First-principles data

r2SCAN meta-GGA predicts that Mg2Ni2Ge [Immm] has an E_f of -0.30 eV per atom.

Slack's formula on r2SCAN's elastic constants gives CaHfN2 [R-3m] a κ_lat at 300 K from Slack's equation of 83.6 W/mK.

r2SCAN+rVV10 gives the (210) surface of Ca3Au2Bi [Pnma] a surface energy σ of 0.79 J/m2.

r2SCAN, from the Fermi surface predicts that ScNiGa2 [Cmcm] has a directionally averaged Drude plasma energy of 4.13 eV.

HSE06 hybrid DFT gives K4Pd(PO4)2 [P-1] a calculated smallest valence-to-conduction band separation at the same k-point of 3.98 eV.

r2SCAN meta-GGA gives Ba3Ti2O7 [I4/mmm] an E_f of -3.33 eV per atom.

Boltzmann equation in PET-MAD, on a structure that the potential relaxed and DFT didn't predicts that YGG (Y3Ga5O12) [Ia-3d] (temperature: 300) has an average phonon thermal conductivity at 300 K from Boltzmann transport with an ML potential of 9.46 W/mK, a largest principal value of the lattice thermal conductivity tensor at 300 K (machine learning interatomic potential, phonon BTE) of 9.46 W/mK, a lowest directional lattice thermal conductivity at 300 K from the Boltzmann transport equation with a machine-learning interatomic potential of 9.46 W/mK, an anisotropy factor κ_lat(max)/κ_lat(min) at T = 300 K from the BTE with MLIP force constants of 1.00, an isotopically pure mean κ_L at 300 K (MLIP, BTE) of 9.48 W/mK and a MLIP-predicted mean relative line width of the phonon modes at 300 K from the Peierls-Boltzmann equation of 1.70 %. As measured, it has a thermal conductivity of 9 W/(m K) (garnet, single crystal, 300 K).

r2SCAN meta-GGA gives Ac6NpO12 [R-3] a κ-weighted median phonon MFP (r2SCAN, BTE, 300 K) of 53.5 nm, a proportion of heat-carrying phonon scattering due to four-phonon interactions in an r2SCAN BTE calculation at 300 K of 4.6 % and a r2SCAN lattice thermal conductivity for 50 nm grains normalized to the bulk value at 300 K of 51.3 %.

r2SCAN meta-GGA gives the RuRh8(301) surface [I4/mmm] a surface energy σ of 2.34 J/m2.

r2SCAN meta-GGA predicts that Al2SeO6 [Pnnm] has a r2SCAN phonon thermal conductivity in the a direction at 300 K from Boltzmann transport theory of 22.66 W/mK, a lattice thermal cond. κ_latt ∥ b (T = 300 K, r2SCAN, Boltzmann eq.) of 30.23 W/mK, a κ_ph ∥ c (300 K, BTE, r2SCAN) of 28.34 W/mK, a κ-weighted median phonon MFP (r2SCAN, BTE, 300 K) of 70.1 nm, a Tr(κ_L)/3 of the isotopically pure material at 300 K (BTE, r2SCAN functional) of 27.70 W/mK and a proportion of heat-carrying phonon scattering due to four-phonon interactions in an r2SCAN BTE calculation at 300 K of 1.8 %.

r2SCAN+U predicts that Ag2CuFeO4 [P2/m] has a G-modulus of 40 GPa and a modulus of elasticity of 110 GPa.

HSE06 hybrid DFT predicts that Hf3SiO8 [I-42m] has a calculated smallest valence-to-conduction band separation at the same k-point of 6.57 eV and a calculated E_g (with SOC) of 6.31 eV.

Boltzmann equation in PET-MAD, on a structure that the potential relaxed and DFT didn't predicts that disilicon dinitride oxide (Si2ON2) [Cmc21] (temperature: 300, grain: 20) has a relative coherence contribution to the lattice thermal conductivity at 300 K (BTE, machine-learned potential) of 0.31 %, a MLIP-BTE ratio of four-phonon to total scattering for heat-conducting modes at T = 300 K of 8.0 %, a phonon MFP at 50% of cumulative κ_L at 300 K from the Boltzmann transport equation with an MLIP of 175.4 nm, a lattice contribution to the a-axis thermal conductivity at 300 K (MLFF + BTE) of 69.77 W/mK, a BTE-calculated LTC along the b axis at 300 K using a machine-learning force field (MLFF) of 81.42 W/mK and a c-axis lattice thermal conductivity at 300 K from the Boltzmann transport equation with a machine-learned potential of 82.84 W/mK.

r2SCAN meta-GGA predicts that Sc3Cu4Ge4 [Immm] has an energy above the convex hull of competing phases of -35 meV per atom and an electronic density of states at the Fermi level N(E_F) of 0.20 per eV per atom.

Boltzmann equation in the hybrid HSE06 gives rock-salt MgS [Fm-3m] (temperature: 300) a direction-averaged lattice thermal conductivity κ_lat at 300 K from the HSE06 phonon BTE of 15.74 W/mK, a HSE06-BTE phonon thermal conductivity at 300 K, minimised over all directions of 15.74 W/mK, a ratio of κ_L along the most conductive direction to that along the least conductive at 300 K (Boltzmann transport, HSE06) of 1.00, a HSE06-BTE average phonon linewidth normalized by frequency at 300 K of 1.48 % and a κ_C/(κ_P + κ_C) at 300 K (phonon BTE, HSE06) of 1.33 %.

r2SCAN meta-GGA gives Sc2Ti2N3 [R-3m] (spin-orbit: if heavy) an ω_log (r2SCAN, with any SOC correction) of 34.1 meV, a clean-limit London penetration depth (r2SCAN, with any spin-orbit correction) of 85 nm, an intrinsic coherence length ξ_0 (r²SCAN, SOC-corrected where applicable) of 1549 nm and a λ⟨ω²⟩ (r2SCAN, with any SOC correction) of 578 meV².

r2SCAN meta-GGA predicts that Co3Ni7 [C2/m] has a net spin moment of 1.08 Bohr magnetons per atom.

r2SCAN linear response, Monte Carlo predicts that Hf3Co8Cu [R3m] (transition: Curie) has a Curie temperature from linear response of 717 K.

r2SCAN+rVV10 predicts that DyAlCO [R-3m] has an E_f of -1.90 eV per atom.

r2SCAN meta-GGA gives LiAuBi [F-43m] an E_f of -0.40 eV per atom.

r2SCAN+rVV10 gives chalcopyrite zinc silicon diarsenide a G-modulus of 49 GPa and a modulus of elasticity of 121 GPa.

HSE06 hybrid DFT predicts that BaBS3 [P1] has a calculated smallest valence-to-conduction band separation at the same k-point of 2.65 eV.

r2SCAN meta-GGA predicts that Na2InTi(PO4)3 [Cc] has an average volume per atom of 12.8 Å^3/atom.

r2SCAN meta-GGA gives V2Mn3Ga [Cmmm] a G-modulus of 77 GPa and a modulus of elasticity of 181 GPa.